the study of a defect (r²SCAN+rVV10, against HSE06's band edges) run on PdS2 (palladium sulfide) (space group Pbca), interstitial H (H_i) finished: E_form (mid-gap Fermi level, growth conditions favoring the defect) = 1.37 eV